Calculated properties

Task: estimate the DFT-LDA result for the rhombohedral Al5 Ir1 Ni2 Rh2 (11$\bar{2}$0) surface in No. 160 (8.3 Å film).
Answer: WF 4.96 eV

Task: estimate the BEEF-vdW result for Ti substituting for W in NiWO4 in P2/c (1 in 4) (remark: not the ground state).
Answer: calculated largest gap near E$_F$ 0.214 eV and calculated energy gap between occupied and unoccupied states 0.000 eV
As measured, undoped NiWO4 (wolframite, P2/c) has a band gap of 2.97 eV.

Q: What does MVS give for tetragonal Co1 Ni2 Si3 in No. 123?
A: The reflectivity R(λ = 589 nm) is 52.45 %, the 589 nm refractive index is 2.599, the extinction coefficient k at 589 nm is 2.985, the 193 nm refractive index is 3.641 and the extinction coefficient k at 193 nm is 2.166.

Task: estimate the HSE06 hybrid DFT result for the (010) surface of PtSeTe in P21/m (9.8 Å film) (remark: doubtful).
Answer: electronic DOS in a window of about ±0.2 eV centered on the Fermi energy 0.252 states/eV per atom